Computed values

[r2SCAN] Co1 Si1 Ti1 (space group F-43m): formation energy per atom = -0.54 eV per atom
[r2SCAN] Al3 Li1 Sc4 (space group P4/mmm): volume = 19.5 A^3/atom